Calculations on KGd2CuS4 (space group Cmcm) with HSE06 hybrid DFT yield a calculated band gap of 1.92 eV.

Calculations on triclinic Sr₃Al₃N₅ (space group No. 2) with HSE06 hybrid DFT yield a calculated band gap of 3.35 eV.

With DD-RSH-CAM with spin-orbit coupling, we obtain for RbSn3As3 (space group Pnma) a calculated band gap of 1.23 eV.

Calculations on rhombohedral TiSn(BO₃)₂ (space group No. 148) with HSE06 hybrid DFT yield a calculated band gap of 3.35 eV.

With HSE06 hybrid DFT, we obtain for Cu6TaNbS8 (space group P-4m2) a calculated band gap of 2.73 eV.

With HSE06 hybrid DFT, we obtain for perovskite CaCrO₃ a calculated band gap of 2.06 eV.

Measurements on MgSiO3 (enstatite, Pbca) find a band gap of 8.8 eV (300 K, normal-incidence specular reflectance). Calculations on triclinic MgSiO₃ (space group No. 2) with HSE06 hybrid DFT yield a calculated band gap of 6.30 eV.

Calculations on orthorhombic Li₂Si₂O₅ (space group No. 60) with HSE06 hybrid DFT yield a calculated band gap of 7.25 eV.